At the hybrid DFT (HSE06) level, CaPoO3 [P63] shows a theoretical band gap of 5.44 eV.